Task: estimate the r2SCAN+rVV10 result for Ag2 Br8 Pb1 Pu1 [P-1, No. 2].
Answer: hole mass (along [1−1−1]) 1.0 m_e, hole mass (at 2° from [1−11]) 2.2 m_e and hole mass (at 13° from [110]) 24 m_e

Q: What does r²SCAN give for As4 S3 Sc8 [C2/m, No. 12]?
A: The wavelength (dip in reflectance) is 650 nm and the reflectance (dip in reflectance) is 23 %.